We ran PBEsol on PtAuNiGa in P4/nmm (1 + 1 superlattice) and found that its atomic volume is 14.1 Å3/atom.
We ran PBEsol on Mo2AsP in Pmm2 (1 + 1 superlattice) and found that its mean density of states in a window of roughly ±0.4 eV centred on EF is 0.440 states/eV per atom, its GH is 124.5 GPa, its E_Hill is 313.5 GPa, its Poisson's ratio (Voigt–Reuss–Hill average) is 0.259, its longitudinal wave speed cL in a polycrystal is 6.818 km/s and its S-wave velocity of the polycrystalline material is 3.888 km/s.
We ran PBEsol on C15 TiCo2 in Fd-3m and found that its mean density of states in a window of roughly ±0.4 eV centred on EF is 1.388 states/eV per atom.
When HfTiNb4 in C2/m (2 + 2 superlattice) is calculated with PBEsol, the mean density of states in a window of roughly ±0.4 eV centred on EF is 1.456 states/eV per atom.
When TaVMo2Mn2Ge2 in P-4m2 (2 + 2 superlattice) is calculated with PBEsol (remark: doubtful), the maximum spin magnetic moment on a single atom is 1.713 Bohr magnetons.
We ran LDA on Hf3Nb3Si2 in R32 (1 + 1 superlattice) (remark: doubtful: it includes the strain energy of another functional's geometry) and found that its formation enthalpy is -0.32 eV per atom.
We ran TM on O2Sc4TiZr in P-3m1, #164 (2 + 2 superlattice) and found that its mean density of states in a window of roughly ±0.4 eV centred on EF is 0.910 states/eV per atom.
We ran HSE06 on AgIn4LiSn2Sr2 in Amm2, #38 (1 + 1 superlattice) and found that its computed Eg is 0.00 eV.